DFT results

* epsilon-CoSi, +0.5% (001) biaxial strain: GFN1-xTB (tight binding) energy relative to the unstrained cell 0.607 meV/atom, mean in-plane stress, positive in tension 1.673 GPa
* InGa3Al2N6 (Cm): PET-OMat-S (machine-learned potential) lowest optical phonon at the zone centre (negative if imaginary) 99.09 cm⁻¹
* Ba<sub>4</sub>VRuO<sub>8</sub> (P4/mmm, tetragonal): r2SCAN largest spin moment on one atom 1.010 μB
* In2TeS (R-3m): PET-OMAD-S (machine-learned potential) shear modulus (Hill average) 17.48 GPa, Young's modulus (Hill average) 47.18 GPa, elastic constant C11 75.81 GPa, elastic constant C12 43.16 GPa, elastic constant C13 41.44 GPa, elastic constant C33 68.01 GPa